Crystal & Symmetry & Functional & Result \\
\hline
MgSrSi & Pnma, orthorhombic & r²SCAN + SOC & spin splitting ΔE$_{VB}$ 0.00 meV; coefficient α of the SOC-induced valence-band spin splitting 0.00 eV Å; SOC-induced conduction-band spin splitting 0.00 meV; conduction-band spin-splitting coefficient α 0.00 eV Å \\
CdYRbCl$_6$ & P-31c, trigonal & r²SCAN+rVV10 shifted to the HSE06 gap & photon energy hν at the 1 per micron onset of direct absorption 5.79 eV; computed onset–gap separation (E$_{onset}$ − E$_{gap}$) 0.07 eV; photon energy hν at the 10 per micron onset of direct absorption 6.19 eV; direct-transition absorption coefficient α(589 nm) 0.00 per μm; theoretical maximum power conversion efficiency of a 0.5 μm thick solar cell from direct absorption 0.0 % \\
CsTlZn2Cl8 & R-3 & r²SCAN+rVV10 & mean Bader effective charge Q$_B$ of Cs 0.89 e; mean Bader effective charge Q$_B$ of Tl 1.42 e; mean Bader effective charge Q$_B$ of Zn 1.17 e; mean Bader effective charge Q$_B$ of Cl -0.58 e \\
AuPt$_3$La$_2$Ge$_4$ & P-4m2, tetragonal & DFT-r2SCAN & mean Bader effective charge Q$_B$ of La 1.65 e; mean Bader effective charge Q$_B$ of Pt -1.16 e; mean Bader effective charge Q$_B$ of Au -0.72 e; mean Bader effective charge Q$_B$ of Ge 0.23 e \\
Ag$_3$BrCl$_3$ & P2$_1$/m, monoclinic & r²SCAN+rVV10 & mean Bader effective charge Q$_B$ of Ag 0.68 e; mean Bader effective charge Q$_B$ of Br -0.37 e; mean Bader effective charge Q$_B$ of Cl -0.55 e \\
GaFeCl$_5$ & C2/c, monoclinic & r²SCAN+U+rVV10 & heat of formation -1.2 eV atom⁻¹ \\
ordered CaZr$_{0.25}$Ti$_{0.75}$SiO$_5$ & P-1, triclinic & r²SCAN + SOC & spin splitting ΔE$_{VB}$ 0.00 meV; coefficient α of the SOC-induced valence-band spin splitting 0.00 eV Å; SOC-induced conduction-band spin splitting 0.00 meV; conduction-band spin-splitting coefficient α 0.00 eV Å \\
LiVMoO6 & Cm & r²SCAN + SOC & spin splitting ΔE$_{VB}$ 0.00 meV; SOC-induced conduction-band spin splitting 61 meV \\
TaTi$_3$Hf & P-1, triclinic & DFT-r2SCAN & magnetic moment 0.0 μ_B/atom \\
IrLaCa$_3$ & C2/m, monoclinic & DFT-r2SCAN & volume-specific absorption cross-section σ$_{abs}$/V of a small sphere in H₂O (400–700 nm) 33 μm²/μm³; volume-specific absorption cross-section σ$_{abs}$/V of a small sphere in H₂O (700–1350 nm) 7.6 μm²/μm³ \\
PtNi$_2$V & I-4m2, tetragonal & DFT-r2SCAN & mean Bader effective charge Q$_B$ of V 1.28 e; mean Bader effective charge Q$_B$ of Ni -0.11 e; mean Bader effective charge Q$_B$ of Pt -1.06 e \\
Ga$_2$ZnAgLa & I-4m2, tetragonal & DFT-r2SCAN & modulus of rigidity 44.6 GPa; elastic modulus 113 GPa; negative ratio of transverse to axial strain 0.27; ρ 7.38 g/cm³; K 81.8 GPa; elastic anisotropy index Aᵁ 0.27 \\